crystal  case  method  remark  change in electrostatic potential from the vacuum below to the vacuum above [V]
ML GaSe/ML In2Te3 vdW heterostructure (In2Te3 in the polar α-In2Se3 phase)  GaSe (2×2) rotated 30° on the six-coordinate face of the polar monolayer (√3×√3), the latter strained to match and polarized away from the interface  optB86b-vdW  not checked against measurements  -0.744
ML ZrS2/ML Ga2Se3 vdW heterostructure (Ga2Se3 in the polar α-In2Se3 phase)  (1×1)/(1×1) heterostructure, polar layer lattice-matched by strain and polarized away from the ZrS2 on its six-coordinate side  optB86b-vdW  not checked against measurements  -1.251
monolayer GaSe-type AlSe on a polar monolayer of CuInP2Se6  √3×√3 on 1×1 cells, rotated by 30°, the polar layer strained to fit, the polar layer's dipole away from GaSe-type AlSe, which lies on its side without the Cu  optB86b-vdW  not checked against measurements  -0.257
monolayer GaS on a polar monolayer of α-In2Se3-type Ga2Te3  2×2 on √3×√3 cells, rotated by 30°, the polar layer strained to fit, the polar layer's dipole towards GaS, which lies on its fourfold side  rev-vdW-DF2  not checked against measurements  0.686
ML PtSe2/ML In2Te3 vdW heterostructure (In2Te3 in the polar α-In2Se3 phase)  (2×2)/(√3×√3)R30° supercell, polar layer strained to match, polarization pointing toward PtSe2 on its tetrahedral side  optB86b-vdW  not checked against measurements  0.646